* aqueous [Zr(C4H4O6)(OH)(H2O)4]⁺, pentagonal bipyramidal, singlet, ligand bound by 1 alcohol O and 1 carboxyl O, protonated at alcohol O and carboxyl O; ligand, in any protonation state: L-tartrate: B3LYP-D4/C-PCM with 12 explicit outer waters average of the Zr–O(alcohol) bond lengths 2.053 angstrom, average distance from zirconium to the coordinated carboxyl oxygen 2.192 angstrom, ⟨r(Zr–O_OH)⟩ 2.009 angstrom, d_avg(Zr–OH₂) 2.273 angstrom, number of H-bonds donated by the solute to the outer waters 8, number of HOH···solute hydrogen bonds from the outer waters 5